When the corundum-type Ga2O3(0001) surface (9.0 Å film) is calculated with WC (remark: doubtful: it includes the strain energy of another functional's geometry), the surface energy is 1.07 J m⁻².